Computed values

Crystal; Space group; Method; Formation energy [eV per atom]
ZrAgAl; P-6m2, No. 187; r2SCAN; -0.32
MnPt2Te6; C2/m, No. 12; r2SCAN+rVV10; -0.39